Calculated properties

[transition-state theory on HSE06-D3(BJ)//r²SCAN+rVV10] (111)B-oriented GaAs with a clean 2×2 surface, reaction H2S(g) → SH* + H* (dissociative adsorption) at two atoms of one trimer (bare As and bare As), slab model with a 1.66 nm² lateral cell (remark: r2SCAN+rVV10 missed its lab check on barriers): log10 r (r in s⁻¹ per free site), from the gas phase at 1 Torr and 400 °C = -8.6, log10 r (r in s⁻¹ per free site), from the gas phase at 1 Torr and 550 °C = -6.4, log10 r (r in s⁻¹ per free site), from the gas phase at 1 Torr and 700 °C = -4.9, log10 of the rate constant in s⁻¹ from the adsorbed state at 400 °C = -2.3, log10 of the rate constant in s⁻¹ from the adsorbed state at 550 °C = 0.1, log10 of the rate constant in s⁻¹ from the adsorbed state at 700 °C = 1.8
[r²SCAN+rVV10] hydroxylated α-Al2O3(0001), with 15.3 bridging OH per nm², reaction O-H* + SiMe(NMe2)3 → O-SiMe(NMe2)2* + HNMe2 (first ligand exchange), 1.37 nm² cell (remark: charges from the smooth valence density): effective Bader charge at the TS geometry of the O atom taking part in the reaction = -1.61 e, effective Bader charge at the TS geometry of the H atom taking part in the reaction = 0.56 e, effective Bader charge at the TS geometry of the Si atom taking part in the reaction = 3.00 e, effective Bader charge at the TS geometry of the N atom taking part in the reaction = -1.39 e
[r²SCAN+rVV10] lone Ni adatom on 1.5% biaxially compressed Ir(111) (remark: not checked against measurements): adatom migration barrier for hopping in the most favourable direction = 0.246 eV
[r²SCAN] AlSb in F-43m, Be on Al's site at the Sb core of the 30° Shockley partial, Burgers vector 1/6⟨112⟩, line along ⟨110⟩, glide plane (111), core structure: glide set, with its core atoms paired along the line, one defect per 17.5 Å of line (remark: this method missed its lab check in Si; includes the potential of a charged line, which depends on the cell): Eb to the dislocation (q = -1, Eb > 0 attractive) = 0.25 eV
[binary-encounter-Bethe (BEB) theory on Hartree-Fock orbitals with an ωB97M-V threshold] gaseous AlH2(OSiMe3), name: dihydrido(trimethylsiloxo)aluminium (remark: this method missed its lab check): total electron ionization (EI) cross-section maximum = 16.5 Å²
[r²SCAN] amorphous gallium zinc oxide with an atomic Ga:Zn ratio of 1:2, 13 O atoms (those within 4 Å of the defect) at an O vacancy (charge 0; the missing O was bonded to 1 Ga and 2 Zn; nearest metals Ga at 1.5 Å, Zn at 1.5 Å, Zn at 2.1 Å, Ga at 3.2 Å and Zn at 3.4 Å) (remark: not checked against measurements; a learned potential made the glass): mean initial-state chemical shift in O 1s binding energy with respect to the same sites in the defect-free host = 0.02 eV
[HSE06] 4H-SiC, Sc-O pair (Sc_Si–O_i), 4H polytype, charge +1, spin 1, on the quasi-cubic site of Si, about C1 symmetry, nucleus: Si with 1 O at 1.68 Å and 3 C at 1.84 to 1.86 Å, 2.63 Å from the atom with the most spin (remark: the ground state is unsure; the isotropic part lacks core polarization): eigenvalue of A(²⁹Si) closest to zero = -13.7 MHz, intermediate-magnitude principal value of the ²⁹Si hyperfine tensor = -14.0 MHz, largest-magnitude principal component of A(²⁹Si) = -20.0 MHz
[r²SCAN] ordered Hf0.5Zr0.5O2 in Pc, N-Ti pair (N_O–Ti_Hf), chemically ordered alloy, most stable configuration at every charge state (remark: its two charges lie on unlike sites or axes; not checked against measurements): (1−/1+) transition level above the valence band = 1.29 eV, pressure coefficient of ε(+1/-1) − EV = -1 meV/GPa, d[EC − ε(+1/-1)]/dP = 14 meV/GPa